IrAg71Al8 [P4/m]
functional: r²SCAN
incompressibility: 107 GPa

PrC12Br2 [Fmmm]
functional: r2SCAN+rVV10
incompressibility: 95 GPa

Sr2CuScO3Se [P4/nmm]
functional: r²SCAN
incompressibility: 92 GPa

La2Ta2O7Cl2 [C2/m]
functional: r²SCAN
incompressibility: 88 GPa

CaPt [Pnma]
functional: r²SCAN
incompressibility: 66 GPa

Ni8OSe15 [P1]
functional: r²SCAN
incompressibility: 72 GPa

CuMg14CdO16 [Pmmm]
functional: r2SCAN+U
incompressibility: 166 GPa

Ta5Nb3C4 [P21/m]
functional: r²SCAN
incompressibility: 260 GPa

BaRuO3 [P2_1/m]
functional: r²SCAN
incompressibility: 79 GPa

Sc2RhGa [Fm-3m]
functional: r²SCAN
incompressibility: 116 GPa

BeSnF4 [Pnma]
functional: r2SCAN+rVV10
incompressibility: 22 GPa

Li11Ga4C24 [P-3m1]
functional: r2SCAN+rVV10
incompressibility: 108 GPa

Rb3SrIO6 [R3]
functional: r²SCAN
incompressibility: 45 GPa

Ac2Al9 [I4/mmm]
functional: r²SCAN
incompressibility: 69 GPa

MoTeO6 [Pc]
functional: r²SCAN
incompressibility: 80 GPa

BaGaTh6N4 [P4/mmm]
functional: r²SCAN
incompressibility: 85 GPa